First-principles data

r2SCAN meta-GGA run on tetragonal KCdPO4 (I-4) finished: density = 3.264 g cm⁻³, avg. NN distance rNN = 1.790 Å, unit-cell edge length a = 5.650 Å, lattice parameter c = 7.857 Å, average K-site bond length (4 nearest neighbors) = 2.655 Å
vdW-DF-cx run on trigonal MgZn3Se2Te2 (P3m1) finished: reciprocal of the direction-averaged inverse hole effective mass = 0.324 mₑ, Voigt–Reuss–Hill shear modulus = 16.19 GPa, E_Hill = 43.55 GPa, stiffness matrix element C11 = 69.19 GPa, stiffness matrix element C12 = 34.55 GPa
PET-OMAD-S (machine-learned potential) run on VW3CN3 (P-6m2) finished: lowest q = 0 optical phonon frequency ν_opt (minus sign if imaginary) = 139.9 cm^-1
DFT (PBEsol) run on rhombohedral Pb3Sn2S2Se3 (R3m) finished: ΔHf = -0.51 eV per atom
DFT (PBEsol) run on cubic HfRuIrGa (F-43m) finished: V/N = 15.1 Å3/atom
HSE06 hybrid DFT run on LaNiGa3 (I-4m2) (remark: without LO-TO splitting) finished: highest-frequency Γ mode without LO–TO splitting = 236 cm^-1
SG4 run on Ag4InSn3Sb4 (Pm) finished: density of states N(E) averaged over approximately EF ± 0.4 eV = 0.409 states/eV per atom
r2SCAN+D3(BJ) run on trigonal In2GaTeSe2 (P3m1), -0.8% uniaxial strain parallel to [11-20] finished: mean transverse normal strain = 0.216 %
MACE-MPA-0 (machine-learned potential) run on CaNiSn2Ge (I4mm) finished: V/N = 22.5 Å3/atom
r2SCAN meta-GGA run on trigonal Ga2AlN3 (P3m1), [0001] axis strained by +3%, remaining dimensions unchanged finished: avg. NN distance rNN = 1.938 Å, shortest bond length from Ga to its first coordination sphere = 1.953 Å, longest Ga bond length in the first coordination shell = 2.005 Å
r2SCAN meta-GGA run on B1 calcia finished: Voigt–Reuss–Hill shear modulus = 82.11 GPa, E_Hill = 199.7 GPa, stiffness matrix element C11 = 234.6 GPa, stiffness matrix element C12 = 58.38 GPa, stiffness matrix element C44 = 78.34 GPa; vs measured: shear modulus = 74 GPa (single crystal, 273 K), Young's modulus = 181 GPa (polycrystal, 273 K), C11 = 226 GPa, C12 = 62.4 GPa (B1, single crystal, 295 K), C44 = 81 GPa (NaCl type, single crystal, 298 K)
rVV10 run on rhombohedral Cu2SnCl6 (R3) finished: lowest q = 0 optical phonon frequency ν_opt (minus sign if imaginary) = 62.55 cm^-1